## Bi₂Zn [I4/mmm]
PET-OMat-S (machine-learned potential) results
E_f: 0.15 eV atom⁻¹